According to DFT-PBEsol, Ca2NiPtO6 in P-3m1 has a volume per atom of 12.1 Å3/atom. According to r2SCANh, tetragonal CuGa2SbS2 in I-4m2 has a calculated minimum vertical band gap of 0.273 eV. At the BEEF-vdW level, Zr2MnRh in Cmmm shows a calculated bandgap of 0.00 eV. According to DFT-r2SCAN, cubic La3Cu3Sb4 in I-43d (-1.5% biaxial strain parallel to (110)) has a density ρ of 7.679 g cm⁻³, a mean nearest-neighbour distance of 2.791 Å, a smallest first-neighbour distance of copper of 2.699 Å, a longest Cu–neighbour distance in the first coordination sphere of 3.030 Å and a strain perpendicular to the (110) plane of 0.917 %.